Simulation summary

nitrided SiO2 on (001) silicon, model's only Si atom bonded to three O and one Si in the Si in a stack | PBEsol on HSE06 geometries (remark: atoms' shifts narrowly missed their lab check; one small model of the interface; the frozen core made Si's shifts 12% too large in test molecules) | initial-state Si 2p binding-energy shift (relative to the mean line inside the Si) 1.19 eV